First-principles data

When Y16Se16F15 (Pm) is calculated with r²SCAN, the average Bader charge of Y is 2.12 e, the average Bader charge of Se is -1.34 e and the average Bader charge of F is -0.84 e.
We ran r²SCAN+rVV10 on AuAg4Br5 (R3m) and found that its calculated E_g (direct) is 0.30 eV and its calculated band gap in the presence of spin-orbit coupling is 0.06 eV.
We ran r²SCAN on Zn2Sr3Ba (C2/m) and found that its stiffness matrix element C11 is 22.9 GPa, its stiffness matrix element C12 is 12.4 GPa, its stiffness matrix element C13 is 6.6 GPa, its stiffness matrix element C22 is 20.8 GPa, its stiffness matrix element C23 is 14.0 GPa and its stiffness matrix element C33 is 21.1 GPa.
We ran r²SCAN+rVV10 on K2PbCl8 (C2/m) and found that its mean atomic volume is 32.1 Å³ per atom.
When ZnBaKF6 (P312) is calculated with r²SCAN, the E_form is -2.87 eV atom⁻¹.
When Ru3TmB2 (P6/mmm) is calculated with r²SCAN, the absorption cross section per particle volume (C_abs/V) for a small sphere immersed in water, 400 to 700 nm is 17 μm²/μm³ and the absorption cross section per particle volume (C_abs/V) for a small sphere immersed in water, 700 to 1350 nm is 4.4 μm²/μm³.
We ran r²SCAN on TiZrHf2N (P4/mmm) and found that its Hf 5d projected DOS at the Fermi level (states/eV per Hf atom) is 0.39, its Zr 4d projected DOS at the Fermi level (states/eV per Zr atom) is 0.43, its Ti 3d projected DOS at the Fermi level (states/eV per Ti atom) is 1.05 and its N 2p projected DOS at the Fermi level (states/eV per N atom) is 0.026.
We ran r²SCAN on W5Mo6Cr (Immm) and found that its W–Mo nearest-neighbor distance is 2.69 angstrom and its Mo–Cr nearest-neighbor distance is 2.70 angstrom.